With r²SCAN+rVV10, we obtain for monoclinic CaMgSn2Se4 in P2/m an E_hull of 94 meV/atom, an energy of cohesion of 3.82 eV atom⁻¹, a ρ_calc of 5.05 g/cm^3 and a formation energy with SOC of -1.091 eV atom⁻¹.

Calculations on Y2Ni3Rh in R-3m with DFT (r2SCAN) yield a spectral reflectance R(λ) at 450 nm of 58 %, a spectral reflectance R(λ) at 550 nm of 61 %, a spectral reflectance R(λ) at 633 nm of 58 % and a spectral reflectance R(λ) at 650 nm of 58 %.

Calculations on rhombohedral Rb3CuS2 in R-3c with r²SCAN+rVV10 yield an E_hull of 0.0 meV/atom, an energy of cohesion of 3.19 eV atom⁻¹ and a ρ_calc of 3.17 g/cm^3.

With r²SCAN+rVV10, we obtain for tetragonal Ba2ScAg3Sb4 in P-4m2 a Sc-projected spin moment magnitude from a calculation with spin-orbit coupling of 0.26 μ_B and a net spin moment with SOC of 0.55 μB per formula unit.

With r²SCAN+rVV10, we obtain for monoclinic InSb2Te in C2/m a formation energy from the elements of -0.1 eV atom⁻¹.

With DFT (r2SCAN), we obtain for trigonal Sr3ScSn2O9 in P-3m1 a plasma energy ħω_p of 1.51 eV, a root mean square (RMS) electron velocity on the Fermi surface of 1.95 ×10⁵ m/s, a ρ·λ of 45.8 ×10⁻¹⁶ Ω m², a smallest principal plasma frequency of 1.43 eV, an ω_p,max of 1.54 eV and a ρλ product along the best axis of 44.3 ×10⁻¹⁶ Ω m².

With DFT (r2SCAN), we obtain for Ti6AgBi2 in P-62m a first-neighbor distance r(Ti–Ag) of 2.59 Å and a first-neighbor distance r(Ti–Bi) of 2.84 Å.

With r²SCAN shifted to the HSE06 gap, we obtain for monoclinic Sr(BrO3)2·H2O in C2/c a direct absorption edge (α = 1 μm⁻¹) of 6.02 eV, a calculated blueshift of the absorption onset from the bandgap of 0.08 eV, a direct absorption edge (α = 10 μm⁻¹) of 6.16 eV, a direct absorption coefficient at 589 nm of 0.00 per μm and a limiting efficiency of a 0.5-micrometre-thick solar cell based on the direct absorption spectrum of 0.0 %.

Calculations on triclinic BaAg2SiTe3Se in P1 with r²SCAN+rVV10 yield an electric field gradient (EFG) V_zz at barium nuclei of -2.86 ×10²¹ V/m², an electric field gradient asymmetry η at the barium nucleus of 0.53, an absolute value of the nuclear quadrupole coupling constant of barium of 16.3 MHz, a highest-frequency Ba NQR line of 8.52 MHz, an electric field gradient (EFG) V_zz at silicon nuclei of -0.71 ×10²¹ V/m² and an electric field gradient asymmetry η at the silicon nucleus of 1.

Calculations on tetragonal SrScPd2Al in I-4m2 with DFT (r2SCAN) yield an unscreened Drude plasma energy of 3.85 eV, a smallest principal value of unscreened ħω_p of 3.57 eV, a ħω of the lowest plasmon of 11.82 eV, a localised surface plasmon Q factor (−ε_1/ε_2) for 633 nm light of 0.34, a fraction of incident sunlight absorbed by an opaque specimen of 44 % and a VLT (10 nm film) of 36 %.

Calculations on tetragonal CoRuSi in P4/nmm with DFT (r2SCAN) yield an ε″ (interband, 0.5 eV) of 86, an ε″ (interband, 0.75 eV) of 44, an ε″ (interband, 1 eV) of 35, an ε″ (interband, 1.25 eV) of 33, an ε″ (interband, 1.5 eV) of 25 and an ε″ (interband, 2 eV) of 20.

With r²SCAN+rVV10, we obtain for orthorhombic Tl2PuI2Br4 in Immm an E_hull of 71 meV/atom, an energy of cohesion of 3.10 eV atom⁻¹, a ρ_calc of 6.04 g/cm^3 and a formation energy with SOC of -1.152 eV atom⁻¹.